Calculated properties

## tetragonal YRu₂GeSi (I4mm, tetragonal), +1% biaxial strain in the (001) plane
DFT (PBEsol) results
E_strained − E_unstrained: 2.617 meV/atom
avg. in-plane stress (+ = tension): 2.625 GPa

## tetragonal Rb₃CdH₅ (I4/mcm, tetragonal), +2.4% biaxial strain in the (001) plane
r2SCAN meta-GGA results
E_strained − E_unstrained: 1.763 meV/atom
avg. in-plane stress (+ = tension): 0.531 GPa

## tetragonal HfTi₂Al₄ (I4/mmm, tetragonal)
PET-OMAD-S (machine-learned potential) results
minimum optical phonon frequency ω_min at the Γ point (imaginary modes negative): 102.6 cm^-1

## monoclinic Sb₂Se₃S (Cm, monoclinic)
rVV10 results
calculated energy band gap: 0.66 eV

## tetragonal ZrTa₂Hf₃ (P4/mmm, tetragonal)
DFT (PBEsol) results
elastic stiffness coefficient c33: 127.4 GPa
elastic stiffness coefficient c44: 50.55 GPa
ħω_p (directional average): 5.811 eV
Drude plasma frequency for light polarized in the basal plane: 6.478 eV
c-axis Drude plasma frequency: 4.171 eV
bulk resistivity × MFP, directional mean: 5.966 10⁻¹⁶ Ω m²

## orthorhombic BeHgZnSe₃ (Imm2, orthorhombic)
HSE06 hybrid DFT results
calculated lowest direct bandgap: 1.648 eV

## trigonal BaZnOTe (P3m1, trigonal)
DFT-LDA results
volume: 24.0 Å^3/atom

## monoclinic Ba₂In₂O₅ (P2₁/c, monoclinic)
DFT (PBEsol) results
remark: doubtful
hole effective mass mh* harmonically averaged over directions: 2.392 m_e

## cubic V₂MoFe (Fm-3m, cubic)
SevenNet-0 (machine-learned potential) results
GH: 16.78 GPa
modulus of elasticity (Hill average): 48.87 GPa
elastic stiffness coefficient c11: 251.2 GPa
elastic stiffness coefficient c12: 151.0 GPa
elastic stiffness coefficient c44: 6.33 GPa
Poisson's ratio from the Hill-averaged bulk and shear moduli: 0.456

## Ag2Zn3Al (R-3m)
PET-MAD-S 1.6 (machine-learned potential) results
GH: 37.03 GPa
modulus of elasticity (Hill average): 98.03 GPa
elastic stiffness coefficient c11: 141.9 GPa
elastic stiffness coefficient c12: 69.00 GPa
elastic stiffness coefficient c13: 64.11 GPa
elastic stiffness coefficient c33: 155.4 GPa

## trigonal VZrS₃Te (P3m1, trigonal)
r2SCAN+D3(BJ) results
density of electronic states g(E) within roughly 0.2 eV on either side of the Fermi level: 0.438 states/eV per atom
spin polarization near EF: 72.04 %
GH: 13.15 GPa
modulus of elasticity (Hill average): 34.89 GPa
elastic stiffness coefficient c11: 95.23 GPa
elastic stiffness coefficient c12: 46.80 GPa

## Rh2CuV (Fm-3m), on the lattice of Rh2CuPb
DFT (PBEsol) results
average vF: 2.134 10⁵ m/s

## rhombohedral MgHg₆Se₅Te₂ (R3m, rhombohedral), -1.6% biaxial strain in the (0001) plane
PET-OMAD-S+D3(BJ) (machine-learned potential) results
E_strained − E_unstrained: 3.397 meV/atom
avg. in-plane stress (+ = tension): -1.181 GPa

## cubic ZrRuRhGa (F-43m, cubic)
r2SCAN meta-GGA results
volume: 15.4 Å^3/atom

## monoclinic ScAg₃As₂O₈ (C2/m, monoclinic), at 6 GPa
TASK results
calculated lowest direct bandgap: 2.386 eV

## trigonal VSeTe (P3m1, trigonal)
HSE06 hybrid DFT results
calculated energy band gap: 0.00 eV

## rhombohedral SrNiH₆ (R-3m, rhombohedral)
rSCAN results
calculated energy band gap: 2.48 eV

## monoclinic Nb₂Zr₄B₃C (C2, monoclinic)
r2SCAN meta-GGA results
volume: 15.7 Å^3/atom

## tetragonal YScHf (I4mm, tetragonal)
HSE06 hybrid DFT results
calculated energy band gap: 0.00 eV

## FeCo2Ge (P4/mmm)
DFT-LDA results
density of electronic states g(E) within roughly 0.4 eV on either side of the Fermi level: 1.097 states/eV per atom
spin polarization near EF: -60.40 %
maximum local spin moment: 2.596 Bohr magnetons

## RbCsSc2S4 (P-6m2)
HLE17 results
me*: 1.01 m_e

## ZnGeAs2 (R3m)
DFT (PBEsol) results
density of electronic states g(E) within roughly 0.2 eV on either side of the Fermi level: 0.159 states/eV per atom
average vF: 4.841 10⁵ m/s
total-energy difference E − E_I-42d: 58.59 meV/atom

## rhombohedral Ge₇S₃Se₄ (R3m, rhombohedral)
DFT (PBEsol) results
bulk modulus: 50 GPa

## tetragonal GeSi₃C₄ (P-4m2, tetragonal), -3% uniaxial strain along [001]
DFT (PBEsol) results
remark: doubtful
one-third of the trace of the high-frequency dielectric tensor: 7.325
polarization-averaged long-wavelength refractive index: 2.706